[r2SCAN+rVV10] fluorinated wurtzite ZnO(10-10), with 11.9 F per nm², surface Zn atom (bonded to 2 O and 2 F; 1.2 Å below the surface's top heavy atom; one of 4 alike) (remark: the surface is metastable, as it has a lower form): shortest Zn–O bond length = 1.90 Å, maximum Zn–O bond length = 2.09 Å, shortest Zn–F bond length = 1.94 Å, maximum Zn–F bond length = 1.95 Å
[r2SCAN+rVV10] clean amorphous InGaZnO4 surface, surface Zn atom (bonded to 3 O, and to Cl of the adsorbate; 1.5 Å below the adsorbate-free surface's top heavy atom; one of 2 alike) beside reacted HCl (split into Cl (on Zn) and H (on O)), at a coverage of 0.86/nm² (remark: one small patch, and a learned potential made the glass; other products may be lower): shortest Zn–O bond length = 1.95 Å, maximum Zn–O bond length = 2.05 Å, Zn–Cl bond length to the adsorbate = 2.31 Å